* a-InGaZnO₄ model prepared by cooling at 270 K/ps, O atom (bonded to 2 Ga and 1 Zn at 1.84 to 1.94 Å), defect-free, quenched sample 6: LAK on r2SCAN geometries (remark: such values missed their lab check; a learned potential made the glass) nuclear quadrupole coupling constant C_Q of ¹⁷O 5.13 MHz